Calculated properties

## WMoTe4 (P-6m2)
LDA results
remark: doubtful
hole mass (harmonic mean over directions): 1.374 m_e

## ordered Ge1.5Si1.5N4 (P-6), (0001) plane strained biaxially by -3%, remaining dimensions unchanged
LAK results
hole mass (harmonic mean over directions): 1.549 m_e

## InGaAlN3 (Cm), +2.4% biaxial strain in the (010) plane
PBE results
hole mass (harmonic mean over directions): 0.384 m_e
energy relative to the unstrained cell: 14.11 meV/atom
mean in-plane stress, positive in tension: 7.400 GPa

## Pb2LaTaO6 (Pmm2)
rVV10 results
remark: doubtful
hole mass (harmonic mean over directions): 1.185 m_e